1. N-on-O substitution near the SiO2/polar GaN interfaces, 2.6 Å into the amorphous SiO2 from interface 2, the N face, (000-1), of GaN against SiO2, at a site bonded to 2 Si: HSE06 hybrid DFT (remark: one site in one model; includes a wider rearrangement of the stack; not converged with the cell's size; this method missed its lab check) transition level above valence band of amorphous SiO2 (+2/+1) 1.76 eV, transition level below conduction band of amorphous SiO2 (+2/+1) 5.71 eV